Simulation summary

Calculations on γ-TiAl with PBEsol yield an elastic tensor component C13 of 89.59 GPa, an elastic tensor component C33 of 170.4 GPa, an elastic tensor component C44 of 117.2 GPa, a Voigt-Reuss-Hill Poisson ratio ν_VRH of 0.257, a longitudinal sound velocity v_l (polycrystalline) of 7.327 km/s and a S-wave velocity of the polycrystalline material of 4.191 km/s. Experimentally, TiAl (γ, P4/mmm) has a Poisson's ratio of 0.238.
With PBEsol, we obtain for Ag3Cl2Br (I4/mmm) an elastic tensor component C13 of 44.25 GPa, an elastic tensor component C33 of 82.81 GPa, an elastic tensor component C44 of 5.25 GPa, a Voigt-Reuss-Hill Poisson ratio ν_VRH of 0.424, a longitudinal sound velocity v_l (polycrystalline) of 3.287 km/s and a S-wave velocity of the polycrystalline material of 1.194 km/s.
With PBEsol, we obtain for CuO (P42/mmc) an elastic tensor component C13 of 143.7 GPa, an elastic tensor component C33 of 372.0 GPa and an elastic tensor component C44 of 9.41 GPa.
Calculations on TiMoC2 (#123) (same cell size and shape as TiZrC2) with r²SCAN yield an elastic tensor component C13 of 77.38 GPa, an elastic tensor component C33 of 336.8 GPa, an elastic tensor component C44 of 160.0 GPa, a Voigt-Reuss-Hill Poisson ratio ν_VRH of 0.164, a longitudinal sound velocity v_l (polycrystalline) of 7.646 km/s and a S-wave velocity of the polycrystalline material of 4.849 km/s.